According to GGA-PBE, a Sb-for-S substitution (site 3 of 7) in ordered W0.75Mo0.25S1.75Se0.25 (No. 156) (doped with 4.76% antimony) (remark: doubtful) has a net spin magnetisation per cell of 0.174 Bohr magnetons and a maximum local spin moment of 0.065 Bohr magnetons.
According to GGA-PBEsol, W substituting for Ta (site 2 of 2) in ScAlTa2O8 (Imm2) (1 in 6) has a net spin magnetisation per cell of 1 Bohr magnetons and a maximum local spin moment of 0.673 Bohr magnetons.
At the LAK level, Pb substituting for In in InGa2AlSb4 (Pm) (1 in 4) (remark: doubtful: the moment doesn't fit the electron count, so bands are partly filled on this k-mesh) shows a net spin magnetisation per cell of 0.655 Bohr magnetons and a maximum local spin moment of 0.063 Bohr magnetons.
According to GGA-PBEsol, a neutral Si vacancy defect (site 3 of 5) in ordered Ge0.5Si2.5N4 (No. 6) (28-atom host supercell) (remark: doubtful: the moment doesn't fit the electron count, so bands are partly filled on this k-mesh) has a net spin magnetisation per cell of 3.825 Bohr magnetons and a maximum local spin moment of 0.624 Bohr magnetons.